We ran HSE on LiMgInO$_3$(010) (Imm2) (film thickness 10.7 Å) and found that its ionization potential (IP) is 6.3 eV. We ran GGA-PBEsol on the (11-20) surface of SrBeSbH (P3m1) (12.6 Å film) and found that its ionization potential (IP) is 4.3 eV. We ran HSE on NbGaF$_6$(001) (Fm-3m) (film thickness 4.5 Å) and found that its ionization potential (IP) is 8.9 eV. When the (110) surface of Sc2CrF8 (C2/m) (10.2 Å film) is calculated with HSE, the ionization potential (IP) is 7.3 eV. When GdO$_2$(010) (C2/m) (film thickness 5.8 Å) is calculated with r²SCAN, the ionization potential (IP) is 3.9 eV. When BaAgSeF(100) (P4/nmm) (film thickness 8.6 Å) is calculated with r²SCAN, the ionization potential (IP) is 3.8 eV. We ran r2SCAN+rVV10 on a 2D form of Si$_2$Se and found that its ionization potential (IP) is 4.9 eV. We ran HSE on ErSeO$_3$Cl(010) (Pnma) (film thickness 10.4 Å) and found that its ionization potential (IP) is 8.2 eV. We ran r²SCAN on Pb$_3$SSe$_2$(100) (P2$_1$/m) (film thickness 14.8 Å) and found that its ionization potential (IP) is 4.9 eV. When BeZn$_2$S$_3$(010) (Imm2) (film thickness 16.5 Å) is calculated with LDA, the ionization potential (IP) is 6.2 eV. We ran r2SCAN+D3(BJ) on a sheet of α-SnO (P4/nmm) (1 layer) and found that its ionization potential (IP) is 5.8 eV. When SnO (P4/nmm) is measured, the ionisation energy is 4.65 eV (film, p-type, measured in air, photoelectron spectroscopy in air). When a (11-20) slab of FrLuS$_2$ (with a thickness of about 8 Å, orientation given in the ordered crystal's own axes) is calculated with HSE, the ionization potential (IP) is 4.7 eV. We ran GGA-PBEsol on KTlCl$_4$(001) (I4$_1$/a) (film thickness 11.3 Å) and found that its ionization potential (IP) is 7.7 eV. When the (11-20) surface of NaHgF3 (R3c) (5.9 Å film) is calculated with r²SCAN, the ionization potential (IP) is 7.5 eV. We ran PBEsol+D3(BJ) on Li$_3$As(0001) (P6$_3$/mmc) (film thickness 7.8 Å) and found that its ionization potential (IP) is 2.6 eV. When the (10-10) surface of NaIrS2 (P-3m1) (12.6 Å film) is calculated with GGA-PBEsol, the ionization potential (IP) is 4.5 eV. We ran HLE16 on GaAl$_2$P$_2$Sb(100) (I-4m2) (film thickness 4.0 Å) and found that its ionization potential (IP) is 6.1 eV. We ran r²SCAN on the (010) surface of GaAl3N2P2 (Cm) (5.2 Å film) and found that its ionization potential (IP) is 5.5 eV. We ran rVV10 on a 2D form of GeTe (P3m1) (1-layer slab) (remark: doubtful) and found that its ionization potential (IP) is 5.4 eV. We ran HSE on the (010) surface of VInF3 (C2/m) (8.0 Å film) and found that its ionization potential (IP) is 3.8 eV. We ran GGA-PBEsol on CsO$_2$Cl(100) (Cmcm) (film thickness 9.7 Å) and found that its ionization potential (IP) is 4.7 eV. We ran GGA-PBEsol on the (100) surface of CsPb2F5 (I4/mmm) (11.8 Å film) (remark: doubtful: the cell's symmetry or starting geometry may have kept it from a lower structure) and found that its ionization potential (IP) is 5.0 eV. When In$_2$AsBi(110) (I-42d) (film thickness 9.2 Å) is calculated with TASK, the ionization potential (IP) is 4.6 eV. We ran r2SCAN+D3(BJ) on Ag$_2$SnTiS$_4$(010) (Pmn2$_1$) (film thickness 13.1 Å) and found that its ionization potential (IP) is 5.7 eV. When InGa$_4$PSb$_4$(11-20) (R3m) (film thickness 8.6 Å) is calculated with r²SCAN, the ionization potential (IP) is 4.9 eV. We ran r²SCAN on the (010) surface of LiTlZnSe2 (C2/m) (8.3 Å film) and found that its ionization potential (IP) is 5.2 eV. When KTlCu$_2$Cl$_4$(010) (I222) (film thickness 11.0 Å) is calculated with HSE, the ionization potential (IP) is 6.8 eV. When the (100) surface of InGaS2 (P21/m) (12.7 Å film) is calculated with r²SCAN, the ionization potential (IP) is 5.3 eV. When HfZrN$_2$O(100) (I4mm) (film thickness 4.0 Å) is calculated with r2SCAN+SOC, the ionization potential (IP) is 5.1 eV. We ran HSE on the (11-20) surface of Zn5Se3Te2 (R3m) (6.2 Å film) and found that its ionization potential (IP) is 6.0 eV. We ran r²SCAN on Al$_2$BAs$_3$(010) (Imm2) (film thickness 11.4 Å) and found that its ionization potential (IP) is 4.8 eV. When LaSe$_2$(001) (P2$_1$/c) (film thickness 8.4 Å) is calculated with GGA-PBEsol, the ionization potential (IP) is 4.9 eV.